Computed values

H-terminated Si(100)-(2×1) (one H per dimer atom), etch step (*O)2(*SiH)SiH + H2O2(g) → (*O)(*SiH)SiH(OH) + *OOH (H2O2 breaking the Si-O back bond; O inserted in two of its back bonds), supercell cross-section 1.18 nm²; r2SCAN+rVV10; length of the new Si-O bond in the product 1.62 Å; length of the new O-O bond in the product 1.48 Å
amorphous SiO2 with 4.1 OH/nm², reaction O-Si(nPr)Cl2* + H2O → O-Si(nPr)Cl(OH)* + HCl (co-reactant's ligand exchange; following O-H* + Si(nPr)Cl3 → O-Si(nPr)Cl2* + HCl; the grafted Si is bonded to one O of the surface), periodic surface cell, 1.45 nm²; r2SCAN+rVV10 (remark: one patch of a glass that a learned potential made); length of the new Si-O bond in the product 1.62 Å